DFT results

compound; symmetry; functional; remark; energy relative to the composition-weighted average of CaO and CaSe in their Fm-3m forms [meV per atom]
tetragonal Ca2SeO; P4/mmm; DFT-LDA; doubtful: the cell and its end members may not have kept one structure; 438.1